DFT results

[r²SCAN] Ra4HfO6 (R-3c), (11-20) surface: E_vac − E_VBM = 3.28 eV
[r2SCAN+rVV10] Tb2AgZn (110) surface (P4/mmm): E_surf = 1.32 J/m²
[r²SCAN] Ba2BiInS5 (021) surface (Cmc2_1) (remark: perhaps lowered by a distortion): E_surf = 0.54 J/m²
[r²SCAN] Sc5ZrC4 (C2/m), (100) surface: work function = 3.45 eV
[r2SCAN+rVV10] In4SnSb4 (I4/m): net magnetic moment μ = 0.00 Bohr magnetons per atom
[r²SCAN] Ni4Ir (110) surface (I4/m): E_surf = 2.54 J/m²
[r2SCAN+rVV10] SrIrBe (P4/nmm): cell volume per atom = 19.5 Å³/atom
[r2SCAN+rVV10] DyGa (Cmcm): E_f = -0.76 eV atom⁻¹